Calculated properties

rhombohedral LuInGa2O6 (space group R3, no. 146), ε_biax = +1.6% in the (0001) plane by PBEsol+D3 → mean electron mass 0.24 m_e